NaLiTiTeO6 (R3, #146)
functional: HSE06 hybrid DFT
remark: doubtful: it includes the strain energy of another functional's geometry
energy of mixing from Na2TiTeO6 and Li2TiTeO6 in the R3 structure: 1.923 meV/atom